Computed values

wurtzite zinc oxide, S–vacancy defect pair (S_O–v_O), charge +1, spin 1/2, about Cs symmetry, nucleus: Zn with 3 O at 1.93 to 1.94 Å, 3.07 Å from the atom with the most spin, mean of 2 alike by HSE (remark: this charge is never the stable one) → quadrupole coupling eQVzz/h of ⁶⁷Zn 41.5 MHz, field-gradient asymmetry η 0.09, net spin on the atom (in its Voronoi cell) 0.170 electrons, net s spin on the atom (in its PAW sphere) 0.019 electrons, net p spin on the atom (in its PAW sphere) 0.029 electrons, net d spin on the atom (in its PAW sphere) 0.008 electrons